Calculated properties

formula  system  theory  min. Te-N distance (centre to ligand) [Å]  maximum Te–N distance (central atom to ligand) [Å]  ∠N–Te–N [degrees]
gaseous Te(NH2)(NEt2)⁻  doublet, anion of: amido(diethylamido)tellurium  ωB97X-D3(BJ)  2.212  2.251  150